Formula	Symmetry	Functional	Remark	Top optical phonon [cm⁻¹]
monoclinic MnNiP$_4$	P2/m	PBEsol	without LO-TO splitting	479